First-principles data

- B1 cesium iodide: HSE06 theoretical smallest direct gap 4.935 eV; vs experiment: CsI (B2 (CsCl-type), Pm-3m): band gap = 6.3 eV